{"formula": "C", "sg": "Fd-3m", "case": "interstitial C next to interstitial C, charge -1, spin 1/2, about C1 symmetry, nucleus: C with 4 C at 1.55 to 1.56 Å, 4.39 Å from the atom with the most spin", "xc": "PBEsol on HSE06 geometries", "isotropic ¹³C hyperfine coupling constant [MHz]": 31.4, "b(¹³C) (where A∥ = a + 2b) [MHz]": 1.41, "N↑ − N↓ in the atom's Voronoi cell [electrons]": 0.015}
{"formula": "4H-SiC", "case": "F–F defect pair (Fᵢ–F_C), 4H polytype, charge +1, spin 1/2, on the quasi-cubic site of C, about C1 symmetry, nucleus: C with 4 Si at 1.88 to 1.89 Å, 6.52 Å from the atom with the most spin", "xc": "HSE06 hybrid DFT", "remark": "probably depends on the cell's size", "isotropic ¹³C hyperfine coupling constant [MHz]": 17.3, "b(¹³C) (where A∥ = a + 2b) [MHz]": 0.76, "N↑ − N↓ in the atom's Voronoi cell [electrons]": 0.010, "s-orbital spin population in the atom's PAW sphere [electrons]": 0.002, "p contribution to the site's PAW-sphere spin magnetisation [electrons]": 0.004}